DFT results

| crystal | case | functional | remark | charge-state transition level (0/-2) under the CBM [eV] | charge-state transition level (0/-1) under the CBM [eV] | charge-state transition level (-1/-2) under the CBM [eV] |
|---|---|---|---|---|---|---|
| interstitial O$_2$ molecule in InGaZnO$_4$ (amorphous, low density, 4.75 g/cm³) | next to a void, where at charge 0 it settles as molecular O$_2$ in the triplet state, both O atoms lacking bonds to metal cations | DFT-HSE06 | a learned potential made the glass; not checked against measurements, and a related check on crystals missed; one site in one model | 0.53 | 0.88 | 0.17 |